Simulation summary

formula	space group	functional	result
Sc2Au2Sn	P4/mbm	DFT-r2SCAN	ΔH<sub>f</sub> -0.81 eV/atom
rhombohedral BaHgO<sub>2</sub>(01-12)	R-3m	DFT-r2SCAN	ionisation energy 4.57 eV